vdW-DF-cx run on tetragonal gold gallium tin sulfide (AuGaSnS₄) in #82 (remark: doubtful: it includes the strain energy of another functional's geometry) finished: E_form = -0.4 eV atom⁻¹
MACE-MPA-0 (machine-learned potential) run on tetragonal Ta₂WNi intermetallic in #123 finished: mean atomic volume = 16 A^3/atom
SevenNet-0 (machine-learned potential) run on tetragonal K₂SbO₃F in #107 finished: elastic stiffness constant C44 = 21.94 GPa, Poisson's ratio from the Hill-averaged bulk and shear moduli = 0.260, longitudinal acoustic velocity (polycrystalline average) = 5.364 km/s, isotropic aggregate VS = 3.053 km/s, θD^el = 402.7 K
GGA-PBEsol run on orthorhombic vanadium niobium molybdenum silicide (V₂NbMoSi₄) in #25 (remark: without LO-TO splitting) finished: maximum zone-center phonon frequency (no LO-TO splitting) = 436 1/cm
r²SCAN run on AgCuMgSiTe4 in I-4, on the lattice of AgCuCdSiTe4 finished: lowest optical phonon frequency at Γ (imaginary shown as negative) = 41.68 1/cm
GGA-PBEsol run on tetragonal lithium cadmium lead oxide (Li₂CdPbO₄) in #121 (remark: doubtful) finished: hole eff. mass (directional harmonic avg.) = 2.421 m_0
GGA-PBEsol run on tetragonal scandium rhodium copper silicide (ScRhCuSi₂) in #119 finished: electronic DOS in a window of about ±0.2 eV centered on the Fermi energy = 0.641 states/eV per atom, Hill-averaged shear modulus GH = 53.17 GPa, isotropic Young's modulus in the Voigt–Reuss–Hill (VRH) scheme = 142.8 GPa, elastic stiffness constant C11 = 191.9 GPa, elastic stiffness constant C12 = 100.9 GPa, elastic stiffness constant C13 = 143.1 GPa
HSE run on monoclinic LaHf₂Zn₃In₆ intermetallic in #12 finished: computed band gap = 0.0 eV